{"formula": "aqueous conversion of [Ce(NH3)(H2O)8]³⁺ (tricapped trigonal prismatic, doublet) to [Ce(NH3)(H2O)6]³⁺ (capped octahedral, doublet)", "case": "balanced with H2O(l)", "xc": "r2SCAN-D4/SMD//B3LYP-D4 with no outer waters", "remark": "not checked against measurements; Ce's f orbital was held fixed, which can move it by several kJ/mol", "ΔG°(25 °C) [kJ/mol]": 13.1}
{"formula": "copper dialuminide", "sg": "I4/mcm", "case": "N trapped at a vacancy of Cu, N neighboring 4 Al, incl. Cu vacancy formation, μ_N from NH₃ with H₂ as product, μ_Cu from pure Cu", "xc": "PBEsol on rescaled r2SCAN geometries", "remark": "not checked against measurements", "E_sol (no ZPE) [eV]": 0.89, "solution energy including r2SCAN zero-point energy [eV]": 0.48}
{"formula": "the gas-phase dissociation GeH2(SMe2) → GeH2 + Me2S", "xc": "PBE0-D3(BJ)//ωB97X-D3(BJ)", "remark": "not checked against measurements", "0 K bond dissociation energy [eV]": 1.10}
{"formula": "reaction RuO(dmbd)* → Ru(dmbd)* + O* on Ru(0001)", "case": "dmbd: 2,3-dimethylbutadiene", "xc": "r2SCAN+rVV10//rev-vdW-DF2", "remark": "this method puts whole depositions too far uphill", "Δ_rE for separately adsorbed species [eV]": -0.63}
{"formula": "bare WC(0001), ending in W", "case": "reaction Ru(EtCp)2 → C14H17Ru* + H* (by C-H scission; Ru(EtCp)2 = bis(ethylcyclopentadienyl)ruthenium), surface cell area 0.88 nm², p = 10 Pa", "xc": "transition-state theory on optB88-vdW//r2SCAN+rVV10", "remark": "r2SCAN+rVV10 missed its lab check on sticking probabilities; crowded by its periodic images; the adsorbed molecule has a nearly broken bond", "log10(r_net / s⁻¹) per site at 150 °C, competing reactions neglected": 4.2, "log10(r_net / s⁻¹) per site at 250 °C, competing reactions neglected": 4.1, "log10(r_net / s⁻¹) per site at 350 °C, competing reactions neglected": 4.1, "log10(r_net / s⁻¹) per site at 450 °C, competing reactions neglected": 4.1}
{"formula": "the aqueous conversion of [Zn(C2H5O7P2)(H2O)4]⁻ (octahedral, singlet, ligand bound by 2 phosphoryl O, protonated at alcohol O and phosphoryl O) to [Zn(C2H5O7P2)(H2O)3]⁻ (trigonal bipyramidal, singlet, ligand bound by 2 phosphoryl O, protonated at alcohol O and phosphoryl O)", "case": "balanced by liquid water; ligand, in any protonation state: 1-hydroxyethane-1,1-diphosphonate", "xc": "ωB97M-V/SMD//B3LYP-D4 with no outer waters", "remark": "not checked against measurements", "ΔG°(25 °C) [kJ/mol]": 7.9}
{"formula": "silicon", "case": "vanadium at an interstitial site, charge 0, spin 5/2, about Td symmetry, nucleus: Si with 4 Si at 2.35 to 2.40 Å and 1 V at 2.72 Å, 2.72 Å from the atom with the most spin, mean of 6 alike", "xc": "DD-PBE0 on HSE06 geometries", "remark": "the ground state is unsure; rough, as it's sensitive to the k-mesh; the isotropic part lacks core polarization", "²⁹Si isotropic hyperfine coupling constant [MHz]": 4.50, "axial spin-dipolar term b of the ²⁹Si A-tensor (A∥ = a_iso + 2b) [MHz]": -1.63}
{"formula": "gallium arsenide", "sg": "F4̄3m", "case": "antiphase boundary on (112), rigidly shifted along the boundary plane from the ideal structure, averaged over two inequivalent boundaries", "xc": "LDA on r2SCAN geometries", "remark": "not checked against measurements; the two boundaries charge each other, so it depends on their spacing", "planar fault energy [mJ/m²]": 608}
{"formula": "gaseous Bi(SH)2⁺", "case": "singlet, cation of: bis(sulfanyl)bismuth", "xc": "ωB97X-D3(BJ)", "Hirshfeld charge q(Bi) [e]": 0.77, "net Hirshfeld charge of each SH group [e]": 0.11}
{"formula": "wurtzite GaN doped with 4.17% Y on the cation sites", "case": "zero stress, one Ga₄₆Y₂N₄₈ SQS supercell, best unconstrained minimum-energy path found for switching 48 f.u.", "xc": "r²SCAN", "remark": "not checked against measurements", "energy barrier for polarization reversal [meV per formula unit]": 105.7}
{"formula": "originally bare a-InGaZnO₄ slab with 6.0 S atoms/nm² substituted on O sites", "case": "1.16 nm² surface cell", "xc": "r2SCAN+rVV10", "remark": "a rebuilt layer, which a real surface needn't reach; from a provisional projection; one patch of a glass that a learned potential made", "mean S-In ICOHP (added S bonded to 1 Ga and 2 In) [eV]": -3.38, "mean S-In bond order ICOBI (added S bonded to 1 Ga and 2 In)": 0.54, "mean S-Ga ICOHP (added S bonded to 1 Ga and 2 In) [eV]": -5.78, "mean S-Ga bond order ICOBI (added S bonded to 1 Ga and 2 In)": 0.82}
{"formula": "Cu(111) with adsorbed (CH₃)₂NNH₂", "xc": "detailed balance with unit sticking on rev-vdW-DF2", "remark": "this method missed its lab check on binding energies", "log₁₀ of the desorption rate coefficient in s⁻¹ at 200 °C": 8.6, "log₁₀ of the desorption rate coefficient in s⁻¹ at 300 °C": 10.1, "log₁₀ of the desorption rate coefficient in s⁻¹ at 400 °C": 11.1}
{"formula": "gaseous NbBr", "case": "name: niobium monobromide", "xc": "CCSD(T)//ωB97X-D3(BJ)", "remark": "not checked against measurements; a ground state's spin is unsure", "adiabatic electron affinity [eV]": 1.18, "vertical detachment energy (VDE) of the anion [eV]": 1.30}
{"formula": "pristine (1̄11) facet of monoclinic-phase HfO₂", "case": "ordered monolayer of the carboxylic acid C12H24O2 (R-COOH → RCOO* + H*, R = undecyl, H* on a surface anion), packing density 4.58 molecules/nm², 2 per supercell", "xc": "rev-vdW-DF2", "remark": "this kind of calculation missed its lab check; such tilts were far too large", "average inclination of the tails to the substrate normal [degrees]": 42}
{"formula": "reaction CH₃CH₂CH₂CH* → CH₃CH₂CH₂C* + H* on Ru/Si-terminated CsCl-type RuSi(110)", "xc": "RPBE//rev-vdW-DF2", "intrinsic activation energy of the surface step, from the adsorbed reactant [eV]": 0.24}
{"formula": "Si dangling bond (backed by two Si and one O) with added H near the interface of HfO2/SiO2 on Si(001) (model 2)", "case": "0.6 Å from the bottom SiO₂/Si(001) interface (interface 4), on the Si side", "xc": "HSE", "remark": "one site in one model; shallow levels aren't counted; a lower structure may be missing", "charge state stable for all Fermi levels in the Si band gap [e]": 0.00}
{"formula": "undoped tetragonal HfO₂ (P42/nmc) with charge-uncompensated vacancies on 6.25% of O sites", "case": "Hf₃₂O₆₀ cell at its equilibrium lattice parameters", "xc": "r2SCAN+rVV10", "remark": "not checked against measurements; the tetragonal cell is distorted, and is tetragonal only on average", "bulk modulus (Voigt–Reuss–Hill average) [GPa]": 193, "shear modulus G (VRH) [GPa]": 51}
{"formula": "aluminum nitride", "case": "vanadium-for-Al substitution", "xc": "r2SCAN with HSE06 band edges", "remark": "less sure for a partly filled d or f shell; the host's gap may be too narrow; this method missed its lab check", "(+2/+1) level relative to the valence band maximum [eV]": 1.76, "(+2/+1) level's depth below the conduction band minimum [eV]": 3.84, "(+1/0) level relative to the valence band maximum [eV]": 2.61, "(+1/0) level's depth below the conduction band minimum [eV]": 2.99, "(0/−1) level relative to the valence band maximum [eV]": 4.80, "(0/−1) level's depth below the conduction band minimum [eV]": 0.80}
{"formula": "decomposition of adsorbed SiIN(C(CH₃)(NCH₃))(CH₃) to adsorbed Me-amd and SiI on Si-terminated IrSi(011) (lattice parameters b < a < c)", "case": "Me-amd: N,N'-dimethylacetamidinate", "xc": "optB88-vdW//rev-vdW-DF2", "remark": "the same calculation in rev-vdW-DF2 missed its lab check", "intrinsic activation energy of the surface step, from the adsorbed reactant [eV]": 0.70}
{"formula": "dried a-SiO₂ with strained, exposed Si atoms and 1.4 free OH groups per nm²", "case": "surface O atom (bonded to 2 Si, and to Hf of the adsorbate; 0.5 Å below the adsorbate-free surface's top heavy atom) beside intact adsorbed Hf(NEtMe)4, coverage 0.69 × 10¹⁴ cm⁻²", "xc": "r2SCAN ΔSCF on r2SCAN+rVV10 geometries", "remark": "its lab check passed, but had no case like this; one small patch, and a learned potential made the glass; the surface is metastable, as it has a lower form; at best metastable, as a reacted form is lower", "binding energy E_b of the oxygen 1s level with respect to the vacuum level of the surface without adsorbates (calibrated to one measured line) [eV]": 537.32, "O 1s chemical shift referenced to the substrate's own O 1s line [eV]": -0.85, "O 1s core-level shift excluding final-state screening, relative to the same line of the substrate [eV]": -0.03, "final-state contribution to the O 1s core-level shift relative to the substrate peak [eV]": -0.82}
{"formula": "amorphous Ga-Zn mixed oxide with a molar Ga-to-Zn ratio of 1:5", "case": "Zn atom (bonded to 4 O; 2.79 Å from the defect) at interstitial H (charge -1; as H on metal; nearest metals Zn at 1.6 Å, Zn at 2.7 Å, Zn at 2.8 Å, Zn at 3.0 Å and Zn at 3.2 Å)", "xc": "r²SCAN", "remark": "not checked against measurements; a learned potential made the glass; usually not the lowest form at this charge; includes a lasting rearrangement of the glass; without the cell's charged background, about 0.2 eV higher per unit of positive charge; with the core hole its sign may differ", "initial-state Zn 1s core-level shift (CLS) from the mean Zn binding energy in the defect-free film [eV]": -0.32, "defect-induced initial-state shift in the Zn 1s binding energy of the same atom [eV]": 0.06}
{"formula": "surface reaction SiBr₃CH₃(a) → SiBr₂CH₃(a) + Br(a) on the Si termination of TiSi(210) (unit cell axes b < c < a)", "xc": "optB88-vdW//rev-vdW-DF2", "remark": "the same calculation in rev-vdW-DF2 missed its lab check", "intrinsic activation energy of the surface step, from the adsorbed reactant [eV]": 0.19, "apparent activation barrier, referenced to the gas-phase reactant [eV]": -0.68}
{"formula": "the gas-phase dissociative electron attachment e⁻ + OsF6 → OsF5 + F⁻", "xc": "ωB97M-V//ωB97X-D3(BJ)", "remark": "not checked against measurements", "thermochemical onset at 0 K [eV]": -0.07}
{"formula": "gallium nitride", "case": "Ca-for-Ga substitution complexed with H at an interstitial site, charge 0, Cs symmetry, local vibrational mode: the 3rd highest of 4, a bend or wag of H across its bond to N", "xc": "HSE06 at r2SCAN's lattice", "ν_harm [1/cm]": 1038}